- O migration (outward) at ScSi(010) (Sc termination), axes c < a < b, the most weakly bound atom of an adsorbed layer of 5.2 O atoms/nm² (3 per cell), with the others left on the surface, from its most stable site up to 2.15 Å deep to that on the surface: rev-vdW-DF2 (remark: not checked against measurements) Ea (overall, without ZPE) 0.58 eV, ZPE correction to the activation energy -0.05 eV, rate prefactor ν at 300 °C 1.1e+13 s⁻¹
- inward diffusion of Cl at the Si-terminated NbSi2(10-12) surface, 1.0 Cl atoms/nm², from its most stable site on the surface to that up to 2.15 Å deep: BEEF-vdW + harmonic transition-state theory on rescaled rev-vdW-DF2 geometries and vibrations (remark: not checked against measurements; a host atom moved far off its site; a lower route may have been missed; rough, as the saddle is mainly a motion of other atoms) log₁₀(k/s⁻¹) at 200 °C -61.7, log₁₀(k/s⁻¹) at 300 °C -48.8, log₁₀(k/s⁻¹) at 400 °C -39.7
- bare monoclinic HfO2(001), ordered monolayer of the carboxylic acid C7HF5O2 (R-COOH → RCOO* + H*, R = pentafluorophenyl, H* on a surface anion): optB88-vdW on rev-vdW-DF2 geometries (remark: not checked against measurements; the surface may rebuild to a lower form; a small difference, which magnifies errors; at one density or more, includes a rearrangement of the surface) reaction energy ΔEr per molecule inserted into the monolayer (from 2.53 to 3.79 molecules/nm², negative if downhill) -2.8 eV
- amorphous InGaZnO4 of low density (4.75 g/cm³), O atom (bonded to 2 Ga and 1 Zn; 3.04 Å from the defect) at interstitial H (charge -1; as a hydroxyl; nearest metals Zn at 2.6 Å, Zn at 2.7 Å, In at 3.0 Å, Ga at 3.5 Å and In at 3.8 Å): HSE06 on r²SCAN geometries (remark: such values missed their lab check; a learned potential made the glass; the structure isn't a minimum in HSE06; metals trap two of the electrons, and in HSE06 such forms are almost never as stable as charge +1; includes a lasting rearrangement of the glass) ¹⁷O quadrupolar coupling constant C_Q 5.58 MHz
- gallium phosphide, complex of silicon replacing gallium and a phosphorus monovacancy, charge +1, spin 1/2, about Cs symmetry, nucleus: Ga with 4 P at 2.35 to 2.39 Å, 3.91 Å from the atom with the most spin, mean of 2 alike: DD-PBE0 on HSE06 geometries (remark: this charge is never the stable one; the isotropic part lacks core polarization) ⁶⁹Ga isotropic hyperfine coupling 83.3 MHz, b(⁶⁹Ga) (axial hf term, A∥ = a + 2b) 7.07 MHz
- amorphous InGaO_x (In/Ga = 3/1), O atom (bonded to 4 In; 3.54 Å from the defect) at interstitial H (charge -1; as a hydroxyl; nearest metals In at 2.6 Å, In at 2.6 Å, In at 2.9 Å, In at 3.2 Å and In at 3.5 Å): HSE06 on r²SCAN geometries (remark: such values missed their lab check; a learned potential made the glass; metals trap two of the electrons, and in HSE06 such forms are almost never as stable as charge +1) ¹⁷O quadrupolar coupling constant C_Q -1.65 MHz
- HNMe2 adsorbed on bare monoclinic WO3(001), intact molecule, surface coverage 0.92 nm^-2: HSE06-D3//r²SCAN+rVV10 adsorption energy (negative if bound) -1.44 eV
- amorphous In-Ga oxide (In:Ga = 1:5), Ga atom (bonded to 4 O; 2.52 Å from the defect) at an O vacancy holding two H (charge +2; as one H on metal and a hydroxyl; the missing O was bonded to 3 Ga; nearest metals Ga at 1.8 Å, Ga at 2.1 Å, Ga at 2.1 Å, Ga at 3.1 Å and Ga at 3.6 Å): r2SCAN (remark: such values missed their lab check; a learned potential made the glass) NQCC C_Q for Ga-71 -31.6 MHz, electric field gradient asymmetry parameter 0.71